Computed values

W2MoC3 (Cm) | DFT-PBEsol | bulk modulus: 397 GPa
Mg<sub>2</sub>SrO<sub>3</sub> (P-3m1, #164) | DFT-PBEsol | bulk modulus: 126 GPa
K<sub>2</sub>Sr<sub>2</sub>AsP (P-4m2, #115) | DFT-PBEsol | bulk modulus: 28 GPa
MnAlPb (I4mm) | DFT-PBEsol | bulk modulus: 59 GPa
Mo<sub>2</sub>SiP (Pmn2<sub>1</sub>, #31) | PET-MAD-S 1.6 (machine-learned potential) | bulk modulus: 199 GPa
Cu<sub>2</sub>GaBTe<sub>3</sub>Se (P1, #1) | PET-MAD-S 1.6 (machine-learned potential) | bulk modulus: 62 GPa
BaAu2HfSe3S (P1) | DFT-r2SCAN | bulk modulus: 27 GPa
Mg<sub>4</sub>Cu<sub>3</sub>AgAl<sub>4</sub> (P2/m, #10) | EAM (force field) | bulk modulus: 83 GPa